{"formula": "tetragonal Cu3 Ge1 S4", "sg": "No. 121", "case": "in the Ag₃GeS₄ lattice", "xc": "DFT-r2SCAN", "mean NN distance [angstrom]": 2.402, "average distance from the Cu site to its 4 nearest neighbors [angstrom]": 2.467}
{"formula": "monoclinic Ca1 In1 Li1 S3", "sg": "No. 12", "xc": "PET-MAD-S 1.6 (machine-learned potential)", "remark": "without LO-TO splitting", "highest optical phonon frequency at Γ [cm^-1]": 415}
{"formula": "cubic Pt1 Zn1", "sg": "No. 221", "xc": "DFT-PBEsol", "remark": "without LO-TO splitting", "highest optical phonon frequency at Γ [cm^-1]": 190}
{"formula": "monoclinic Ag1 Li2 P1 S1 Se3", "sg": "No. 8", "xc": "DFT-HSE06", "computed band gap Eg [eV]": 2.53}